Simulation summary

* tetragonal In₃AlTe₄ in I422: r2SCAN (remark: doubtful: the cell and its end members may not have kept one structure) energy of mixing from InTe and AlTe in the I4/mcm structure 103.8 meV/atom